{"formula": "Al₂Ga₂In₃P₇", "sg": "R3m", "case": "neutral Vac_P (site 5 of 7), 42-atom cell, from the pure elements", "xc": "r2SCAN+D3(BJ)-ATM", "remark": "doubtful: it includes the strain energy of another functional's geometry", "formation energy [eV]": 3.4}
{"formula": "1T-S₂Ti", "case": "F_S, 1 in 18", "xc": "rVV10", "density of states within about 0.4 eV of the Fermi level [states/eV per atom]": 0.428}
{"formula": "Ca₂Cu₂Y", "sg": "P4/mbm", "case": "Mn_Cu, 1 in 12", "xc": "vdW-DF-C09", "density of states within about 0.4 eV of the Fermi level [states/eV per atom]": 0.843, "spin polarisation near the Fermi level [%]": -8.52, "largest spin moment on one atom [μB]": 3.821}
{"formula": "YbIr2", "sg": "Fd-3m", "case": "neutral N interstitial, 24-atom cell, Ir-rich", "xc": "PBEsol", "formation energy [eV]": 0.5}
{"formula": "Au₅WZn₂", "sg": "Fmmm", "xc": "PBEsol", "density of states within about 0.4 eV of the Fermi level [states/eV per atom]": 0.462}
{"formula": "AlCoMn₂", "sg": "F4̄3m", "case": "Si_Co, 1 in 8", "xc": "r2SCAN+rVV10", "remark": "doubtful", "substitution energy [eV]": 1.0}
{"formula": "Al₂MoTi(010)", "sg": "Imm2", "case": "12.6 Å film", "xc": "r2SCAN+D3(BJ)-ATM", "calculated band gap [eV]": 0.0}
{"formula": "Br₅P(010)", "sg": "Pbcm", "case": "8.8 Å film", "xc": "MS0", "calculated smallest direct gap [eV]": 2.498}
{"formula": "benitoite-type BaO₉Si₄", "case": "Ge_Si (6-fold site), 1 in 8", "xc": "PBEsol", "substitution energy [eV]": 3.2}
{"formula": "ordered Cd₀.₈Hg₀.₂Se₀.₂Te₀.₈", "sg": "I4̄", "case": "As_Te, 1 in 12", "xc": "r2SCAN", "lattice constant a [Å]": 10.21, "lattice constant c [Å]": 6.401, "mean distance from the doped site to its 4 nearest neighbours [Å]": 2.590, "change in volume per atom [%]": -1.600}
{"formula": "ordered Hf₀.₅Zr₀.₅Ga", "sg": "I4̄m2", "xc": "optB88-vdW", "remark": "doubtful: it includes the strain energy of another functional's geometry", "formation energy [eV/atom]": -0.6}
{"formula": "ordered Ta₀.₅Nb₀.₅N", "sg": "P3m1", "case": "Sn_Nb (site 1 of 4), 8.33% Sn", "xc": "r2SCAN", "lattice constant a [Å]": 2.966, "lattice constant c [Å]": 22.56, "mean distance from the doped site to its 6 nearest neighbours [Å]": 2.365, "change in volume per atom [%]": 1.092}
{"formula": "Pb3SeTe2", "sg": "P4/nmm", "case": "(100) surface, 11.3 Å film", "xc": "PBEsol", "remark": "doubtful", "surface energy [J/m2]": 0.3}
{"formula": "Li₂NaSb", "sg": "Fm3̄m", "case": "neutral Vac_Sb, 32-atom cell", "xc": "HSE06", "remark": "doubtful", "calculated widest gap near the Fermi level [eV]": 0.308, "net spin moment of the cell [μB]": 1}
{"formula": "NiCo2Ge2", "sg": "P-6m2", "case": "(11-20) surface, 3.9 Å film", "xc": "r2SCAN+rVV10", "remark": "not the ground state", "surface energy [J/m2]": 1.5}
{"formula": "CoIrSi₂Sr₂", "sg": "P4̄m2", "xc": "r2SCAN", "lattice constant a [Å]": 3.991, "lattice constant c [Å]": 9.044}
{"formula": "InSbSe₃", "case": "two-dimensional structure", "xc": "EV93", "electron affinity [eV]": 4.2}
{"formula": "Sn₃Te₄Zn", "sg": "P4/mmm", "xc": "PBEsol", "volume [Å³/atom]": 29}
{"formula": "NaSrVF6", "sg": "P312", "case": "neutral F interstitial, 27-atom cell", "xc": "HSE06", "calculated gap between filled and empty levels [eV]": 0.248, "net spin moment of the cell [μB]": 5, "largest spin moment on one atom [μB]": 1.627}
{"formula": "Sc2HfRu3", "sg": "P-3m1", "case": "Cu substituting for Ru (next to 1 Hf and 7 Sc), 1 in 18", "xc": "HSE06", "density of states within about 0.4 eV of the Fermi level [states/eV per atom]": 0.388}
{"formula": "CMn₂Sc₂Si₂(100)", "sg": "I4/mmm", "case": "9.4 Å film", "xc": "r2SCAN+rVV10", "remark": "doubtful: it includes the strain energy of another functional's geometry", "surface energy [J/m2]": 1.9}
{"formula": "Ge3Te4", "sg": "C2/m", "case": "(110) surface, 11.4 Å film", "xc": "r2SCAN+SOC", "density of states within about 0.2 eV of the Fermi level [states/eV per atom]": 0.350}
{"formula": "Ge₅Nb₂SiTi", "sg": "C2", "xc": "PBEsol", "bulk modulus [GPa]": 154}
{"formula": "AuFrSe(100)", "sg": "Cmcm", "case": "7.3 Å film", "xc": "r2SCAN", "electron affinity [eV]": 2.1}
{"formula": "Hf₅N₄(100)", "sg": "I4/m", "case": "14.2 Å film", "xc": "r2SCAN", "work function [eV]": 2.8}
{"formula": "AuLa₄Ru(100)", "sg": "C2/c", "case": "8.3 Å film", "xc": "HSE06", "density of states within about 0.2 eV of the Fermi level [states/eV per atom]": 0.969}
{"formula": "Cr₂W(001)", "sg": "I4/mmm", "case": "4.4 Å film", "xc": "r2SCAN", "surface energy [J/m2]": 2.5}
{"formula": "chalcopyrite As₂CdGe", "case": "Cr_Ge, 1 in 8", "xc": "mBJ", "net spin moment of the cell [μB]": 2, "largest spin moment on one atom [μB]": 1.969}
{"formula": "InAl7P5As3", "sg": "Cm", "case": "neutral Al vacancy (site 7 of 7), 32-atom cell", "xc": "HSE06", "remark": "doubtful: the cell, or its vacuum, may be too small for this result", "calculated widest gap near the Fermi level [eV]": 1.105, "calculated gap between filled and empty levels [eV]": 0.791, "largest spin moment on one atom [μB]": 0.263}
{"formula": "elpasolite CrF₆NaRb₂(110)", "case": "5.9 Å film", "xc": "r2SCAN", "electron affinity [eV]": 1.9}
{"formula": "SbScTe₃(010)", "sg": "Pnma", "case": "6.3 Å film", "xc": "r2SCAN", "surface energy [J/m2]": 0.5}
{"formula": "V5S8", "sg": "C2/m", "case": "Te substituting for S (site 2 of 3), 1 in 16", "xc": "r2SCAN+D3(BJ)-ATM", "net spin moment of the cell [μB]": 18, "largest spin moment on one atom [μB]": 1.925}